Task: estimate the r2SCAN+rVV10 result for AsTe5 (space group P-3m1, trigonal).
Answer: energy of formation 0.08 eV/atom

Task: estimate the r2SCAN+rVV10 result for LuO9P3 (space group Cc, monoclinic).
Answer: energy of formation -2.73 eV/atom

Task: estimate the r²SCAN result for ilmenite-type MgO3Si.
Answer: energy of formation -2.96 eV/atom
In the lab, MgO3Si (R-3) shows a formation enthalpy of -1509 kJ/mol, or -3.128 eV/atom (akimotoite, 298 K).

Task: estimate the r2SCAN+rVV10 result for La3N2Cl3 (space group Cmcm).
Answer: energy of formation -2.32 eV/atom